Simulation summary

CCSD(T)//ωB97X-D3(BJ) predicts that the gas-phase dissociative electron attachment e⁻ + LaCl3(PH3) → LaCl3⁻ + PH3 (remark: not checked against measurements) has a thermochemical threshold energy at 0 K of -0.83 eV.
harmonic transition-state theory on optB88-vdW//rev-vdW-DF2 gives the reaction Co(CH3NC(CH3)NCH2)* → Co* + CH3NC(CH3)NCH2* on Co/Si-terminated CoSi(100) precovered with 6.8 SiCl per nm² (periodic surface cell of 1.17 square nanometres) (remark: the same calculation in rev-vdW-DF2 missed its lab check on clean surfaces' barriers; the layer has a lower arrangement that the search missed; the saddle has no imaginary mode on a rigid slab; the layer rearranges into a lower form than its reference) a log10 of the forward rate constant in s⁻¹ (200 °C) of 10.1, a log10 of the forward rate constant in s⁻¹ (300 °C) of 10.5 and a log10 of the forward rate constant in s⁻¹ (400 °C) of 10.9.
DFT (PBEsol) predicts that hexagonal Ni2HfSb in #194 (r2SCAN-relaxed structure) has a ballistic conductance per area (across the (0001) plane) of 0.325 ×10¹⁵ S/m², a ballistic conductance per area (across the (10-10) plane) of 0.571 ×10¹⁵ S/m², a ballistic conductance per area (across the (11-20) plane) of 0.575 ×10¹⁵ S/m² and a ballistic conductance per area (across the (10-11) plane) of 0.539 ×10¹⁵ S/m².
HSE06 on r2SCAN geometries gives an O atom (bonded to 2 In and 1 Zn at 1.89 to 2.09 Å) in low-density amorphous structure of InGaZnO4 at 5.24 grams per cubic centimetre (non-defective cell, melt-quench realization 3) (remark: such values missed their lab check; a learned potential made the glass; the sign means little, as η is near 1) a quadrupole coupling C_Q of ¹⁷O of -3.37 MHz.
PBE0-D3(BJ)//ωB97X-D3(BJ) predicts that the unimolecular gas-phase decomposition of Pd(O2CH) to Pd + O2CH (remark: not checked against measurements) has a bond dissociation energy at 0 K of 2.91 eV.
r2SCAN+rVV10 gives dichlorobis(cyclopentadienyl)hafnium adsorbed on a full inhibitor layer of aniline (bound by aniline + OH* → C6H6N* + H2O; 4.2 per nm²), less one molecule per cell, on amorphous HfO2 with 6.7 OH per nm² (1.19 nm² cell) (remark: not checked against measurements; one patch of a glass that a learned potential made) a molecular adsorption energy (negative if bound) of -0.91 eV.
DFT-LDA predicts that Sr2TiO4:Zr (Ruddlesden-Popper structure, 1 Zr in place of Ti per 4 f.u.) (fully relaxed, space group P4/m, axes of the ideal Ruddlesden-Popper cell with a ≤ b) (remark: the same calculation in PBEsol on the r2SCAN+rVV10 structure missed its lab check) has an optical permittivity along a of 4.88, an optical permittivity along b of 4.88 and an optical permittivity along c of 4.70.
CCSD(T)//ωB97X-D3(BJ) predicts that gaseous SnMe2I2 (name: diiododimethyltin) (remark: not checked against measurements; probably a little low, as the bonds to iodine come out too short) has an anion vertical detachment energy of 2.59 eV.
rev-vdW-DF2 gives the elementary step CH3CH2CH3* → CH3CH2CH2* + H* on the Si-terminated (210) surface of HfSi (cell with b < c < a) a C-H distance in the transition state (breaking bond) of 1.66 Å, a magnitude of the transition state's imaginary frequency (rigid slab) of 968 cm-1, a net Bader charge on the adsorbate in the transition state of -0.55 e and a zero-point correction to the forward barrier of -0.17 eV.
PBE0-D3(BJ)//ωB97X-D3(BJ) gives the gas-phase dissociative ionization e⁻ + GaBr3(NCMe) → GaBr3 + MeCN⁺ + 2 e⁻ (NCMe: acetonitrile) (remark: not checked against measurements) a thermochemical threshold energy at 0 K of 12.61 eV.
rev-vdW-DF2//r2SCAN+rVV10 gives AlMe2Cl adsorbed on bare Ge(111), with adatoms and rest atoms (2×2) (associative (non-dissociative) adsorption at 0.60 nm⁻²) (remark: the same calculation in r2SCAN+rVV10 missed its lab check; counts from the monomer, though the vapour can be largely dimers) an adsorption energy (negative if bound) of -0.96 eV.
DFT (PBEsol) gives interstitial B at the Σ5 (310)[001] symmetric tilt grain boundary in θ-CuAl2 (Γ = 1/0.91 atoms/nm²) (remark: not checked against measurements) a segregation energy from an interstitial site in bulk CuAl2 (negative if bound) (most stable site) of -0.34 eV.
ωB97M-V//PBE0-D3(BJ) predicts that the gas-phase reaction AlMe3(NH3) → AlMe3 + NH3 (remark: this method missed its lab check) has a bond dissociation enthalpy at 298 K of 95.9 kJ/mol, a Gibbs energy of reaction at 298 K and 1 bar of 52 kJ/mol, a Gibbs energy of reaction at 500 K and 1 bar of 23 kJ/mol and a Gibbs energy of reaction at 700 K and 1 bar of -4 kJ/mol.
r2SCAN+rVV10 predicts that magnesium-doped wurtzite ZnO (16.7% of cation sites) ((0001) film, equibiaxial strain +2%, one SQS realization, cell contents Zn40Mg8O48) has a density of 5.199 g/cm³, an effective polar phonon frequency (perpendicular to c) of 409 cm-1 and an effective polar phonon frequency (along c) of 368 cm-1.
transition-state theory on r2SCAN+rVV10 predicts that the reaction Ru(EtCp)2 → C14H17Ru* + H* (by C-H scission, on the surface's metal atoms; Ru(EtCp)2 = bis(ethylcyclopentadienyl)ruthenium) at a full inhibitor layer of benzotriazole (bound by benzotriazole → C6H4N3* + ½ H2; 5.0 per nm²), less one molecule per cell, on TiN (100), bare (cell footprint 1.78 nm², gas pressure set to 10 Pa) (remark: not checked against measurements; from a constrained structure, not a true saddle; the final products' energy is unknown; with estimated vibrations) has a log10 of the net rate per site in s⁻¹, ignoring competing reactions (150 °C) of -35.4, a log10 of the net rate per site in s⁻¹, ignoring competing reactions (250 °C) of -28.8 and a log10 of the net rate per site in s⁻¹, ignoring competing reactions (350 °C) of -24.3.
HSE06 ΔSCF on r2SCAN geometries gives an O atom (neighbours Ga at 1.82 Å (which has 4 O), Ga at 1.84 Å (5 O), Ga at 1.85 Å (4 O)) in amorphous Ga2O3 (defect-free, quenched sample 1) (remark: not checked against measurements; a learned potential made the glass) a core-level O 1s binding-energy shift (relative to its element's mean in the defect-free film) of 0.51 eV.
rev-vdW-DF2 predicts that the reaction Mo(acac)3(g) + 0.4688 AlH3(N(CH3)3)(g) → Mo(s) + 0.4688 AlH3(g) + 51/16 CH2CCHCCH(g) + 0.4688 HCN(g) + 6 H2O(g) (acac: acetylacetonate) (remark: this method missed its lab check, putting depositions too far uphill) has an electronic reaction energy of 15.23 eV, a reaction free energy with each gas at 1 bar (200 °C) of 7.35 eV, a reaction free energy with each gas at 1 bar (300 °C) of 5.86 eV and a reaction free energy with each gas at 1 bar (400 °C) of 4.39 eV.
r2SCAN meta-GGA gives H interstitial near the amorphous HfO2/amorphous InGaZn4O7 interface (6.4 Å from interface 2 in a-InGaZn4O7, bonded to 1 O for q = +1 and to 1 Ga for q = -1) (remark: one site in one model; shallow levels aren't counted) a stable charge across the gap of amorphous InGaZn4O7 of 1 e.
r2SCAN+rVV10 predicts that a free-standing (100) film of 5 cation layers cut from θ (C2/m) Al2O3 (indexed on a 11.8 × 2.9 × 5.6 Å cell, bare) (remark: not checked against measurements) has a surface energy (mean of both faces) of 1.3 J/m2, an energy relative to the bulk α (corundum, R-3c) phase of 350.0 meV per cation, an energy of the crystal that it was cut from relative to the bulk α (corundum, R-3c) phase of 76.9 meV per cation and a magnitude of the difference between its faces' vacuum levels of 2.62 eV.
ωB97M-V/SMD//B3LYP-D4 with 12 explicit outer waters gives the aqueous equilibrium [HfF4(H2O)2] + F⁻ ⇌ [HfF5(H2O)2]⁻ (remark: this method missed its lab check; the method's mean absolute error on like measurements is 1.8 log units) a log10 of the binding constant at 25 °C of 6.7 and a standard Gibbs energy of reaction at 25 °C of -38.4 kJ/mol.
r2SCAN meta-GGA predicts that the nearest metal to an H on metal at interstitial H (charge -1) in a-InGaZnO (In:Ga:Zn = 1:3:2) (remark: such values missed their lab check; a learned potential made the glass; some sites include a lasting rearrangement of the glass; most sites probably have a lower form) has a size of the quadrupole coupling C_Q of ⁷¹Ga (mean over 6 sites where that is Ga) of 23.0 MHz, a size of the quadrupole coupling C_Q of ⁷¹Ga (lowest of 6 sites where that is Ga) of 15.2 MHz, a size of the quadrupole coupling C_Q of ⁷¹Ga (highest of 6 sites where that is Ga) of 40.0 MHz, a scatter (1σ) of the size of the quadrupole coupling C_Q of ⁷¹Ga (over 6 sites where that is Ga) of 9.1 MHz, a size of the quadrupole coupling C_Q of ⁷¹Ga (mean over the 3 sites where it's bonded to 3 O and 1 H) of 19.3 MHz and a size of the quadrupole coupling C_Q of ⁷¹Ga (mean over the 3 sites where it's bonded to 4 O and 1 H) of 26.8 MHz.
DFT-LDA gives FE-phase HfO2 (Pca21) with [Y] = 12.5% of cation sites, compensating [V_O] = 3.12% of O sites and the dopants filling consecutive cation c-planes one by one (fully relaxed (zero stress), Hf28Y4O62 supercell, single ferroelectric domain, Voigt axes 1 ∥ long lattice vector and 3 ∥ P counted from fluorite) (remark: not checked against measurements; a more distorted form of the stress-free polar phase is lower) an elastic constant C44 of 84 GPa, an elastic constant C55 of 84 GPa and an elastic constant C66 of 113 GPa.
optB88-vdW//rev-vdW-DF2 gives the reaction CH2N* → HCN* + H* on Al/Sc-terminated Al3Sc(111) (remark: not checked against measurements) a reaction energy (each species adsorbed separately) of 0.20 eV.
r2SCAN meta-GGA predicts that a Ga atom (with a share of the trapped electrons; neighbours O at 1.88, 1.90 and 1.97 Å; nearest metal Zn at 2.39 Å; 3.44 Å from the defect) at an O vacancy holding one H (charge -1; as H on metal; the missing O was bonded to 2 Ga and 2 Zn; nearest metals Ga at 1.8 Å, Zn at 2.6 Å, Zn at 2.8 Å, Zn at 3.3 Å and Zn at 3.4 Å) in amorphous Ga-Zn oxide (Ga:Zn = 1:2) (remark: a learned potential made the glass; metals trap two of the electrons, and in HSE06 such forms are almost never as stable as charge +1; includes a lasting rearrangement of the glass) has a gain of s electrons in the atom's sphere (relative to the same atom without the defect) of 0.13.